Simulation summary

| Formula | Space group | Case | Functional | Remark | Result | observed |
|---|---|---|---|---|---|---|
| monoclinic NiBi2F8 | #12 | two-dimensional structure, 1 layer thick | HISS | not the ground state | largest spin moment on one atom 1.811 μB | - |
| tetragonal CsF2 | #139 | - | vdW-DF3-opt1 | - | density of states within about 0.2 eV of the Fermi level 0.589 states/eV per atom; mean Fermi velocity 3.961 10⁵ m/s | - |
| orthorhombic Y2Cu3GaGe4 | #21 | - | r²SCAN | - | density of states within about 0.4 eV of the Fermi level 0.198 states/eV per atom | - |
| Na4TcO5 | I4 | Mg substituting for Na, 1 in 12 | r²SCAN | doubtful: the cells may be in different spin or electronic states, so their differences needn't come from the stated change | density of states within about 0.4 eV of the Fermi level 0.416 states/eV per atom | - |
| ScZr2Zn6 | - | (10-10) slab, approximately 13 Å in thickness, {11-20}-oriented in the parent hexagonal frame, indium in place of the outermost zinc | HSE | - | work function 4.47 eV | - |
| orthorhombic InAlSeS | #62 | - | HSE12 | - | calculated band gap 1.13 eV | - |
| tetragonal NaBGeO4 | #82 | - | SevenNet-0 (machine-learned potential) | - | shear modulus (Hill average) 43.48 GPa; Young's modulus (Hill average) 110.9 GPa; elastic constant C11 155.5 GPa; elastic constant C12 41.41 GPa; elastic constant C13 57.72 GPa; elastic constant C33 117.3 GPa | - |
| rhombohedral Nb4Rh | #166 | - | HISS | - | calculated band gap 0.00 eV | - |
| monoclinic SrZn2Sn2 | #11 | (100) face, slab thickness = 9.4 Å | GGA-PBEsol | - | calculated band gap 0.00 eV | - |
| tetragonal Ti3Ru2Au | #123 | - | r²SCAN | - | lattice constant a 3.058 Å; lattice constant c 9.852 Å; density 9.781 g/cm³; mean distance to the nearest neighbour 2.682 Å; shortest distance between two atoms 2.645 Å | - |
| monoclinic calcium metavanadate | #12 | Cr_V center, 25% Cr doping | mBJ | doubtful | calculated widest gap near the Fermi level 2.497 eV | - |
| tetragonal Ti5Mn4Cu | #123 | - | PET-OMat-S (machine-learned potential) | - | volume 13.6 Å³/atom | - |
| cubic Nb2WMo | #216 | - | GGA-PBEsol | - | volume 16.3 Å³/atom | - |
| MnCo2Ge | Fm-3m | In substituting for Co, 1 in 16 | r²SCAN | doubtful: the average over energy may be far from the value at the Fermi level itself, and can even change the other way | spin polarisation near the Fermi level 51.08 % | - |
| tetragonal Co4Ni5 | #139 | - | MACE-MPA-0 (machine-learned potential) | - | volume 10.9 Å³/atom | - |
| L21 Rh2CuSn | - | Ru_Rh center, on 1 of 16 sublattice sites | r²SCAN | - | lattice constant a 6.154 Å; mean distance from the doped site to its 8 nearest neighbours 2.661 Å; change in volume per atom 0.020 % | - |
| Ta3NbC2N2 | P-6m2 | neutral Nb vacancy, 32-atom cell | r²SCAN | - | density of states within about 0.4 eV of the Fermi level 0.397 states/eV per atom | - |
| monoclinic Ba2CN2I2 | #12 | - | HSE | - | formation energy -1.39 eV/atom | - |
| orthorhombic Ca2AuN | #63 | (110) face, slab thickness = 6.8 Å | r2SCAN+D4 | - | calculated smallest direct gap 0.501 eV | - |
| fergusonite lutetium niobate | - | Sr_Lu center, on 1 of 4 sublattice sites | GGA-PBEsol | doubtful: the moment doesn't fit the electron count, so bands are partly filled on this k-mesh | net spin moment of the cell 0.798 μB; largest spin moment on one atom 0.073 μB | - |
| tetragonal ScAuIn5 | #123 | - | GGA-PBEsol | - | density of states within about 0.4 eV of the Fermi level 0.451 states/eV per atom | - |
| tetragonal silica | #122 | Mg_Si center, on 1 of 16 sublattice sites | LDA | doubtful: it includes the strain energy of another functional's geometry | substitution energy 7.35 eV | - |
| trigonal In5Al3P5As3 | #156 | Te_As center (site 1 of 3), on 1 of 9 sublattice sites | HSE | - | calculated widest gap near the Fermi level 1.014 eV; calculated gap between filled and empty levels 0.000 eV | - |
| triclinic In3SnBi | #2 | Pb_Sn center, on 1 of 6 sublattice sites | r2SCAN+rVV10 | doubtful: it includes the strain energy of another functional's geometry | substitution energy -0.12 eV | - |
| orthorhombic TaMn2Co3 | #65 | (010) face, slab thickness = 12.3 Å | GGA-PBEsol | - | density of states within about 0.2 eV of the Fermi level 0.696 states/eV per atom; spin polarisation near the Fermi level 15.48 %; largest spin moment on one atom 3.476 μB | - |
| monoclinic BaCoTaO5 | #15 | - | HSE03 | - | magnetic moment 0.50 μB/atom | - |
| Cd3ZnSSe3 | Amm2 | neutral Se vacancy (next to 2 Cd and 2 Zn), 32-atom cell, from the pure elements | PET-OMAD-S (machine-learned potential) | - | formation energy 3.03 eV | - |
| MoTe2 | P-6m2 | - | HSE12 | - | calculated band gap 1.58 eV | MoTe2 (P63/mmc): band gap 1.0 eV (indirect, bulk) |
| monoclinic Mg2Cd2HgS5 | #8 | (010) face, slab thickness = 8.2 Å | rSCAN | - | ionization potential 6.45 eV | - |
| cubic NbMo3 | #225 | (110) face, slab thickness = 11.2 Å | SevenNet-0 (machine-learned potential) | - | surface energy 2.35 J/m2 | - |
| TaNbCo5Ni | P4/mmm | neutral Ni vacancy, 32-atom cell, from the pure elements | r2SCAN-L | doubtful: it includes the strain energy of another functional's geometry | formation energy 2.02 eV | - |
| LaAuO3 | P21/m | - | HSE | - | calculated widest gap near the Fermi level 3.343 eV; calculated gap between filled and empty levels 3.343 eV | - |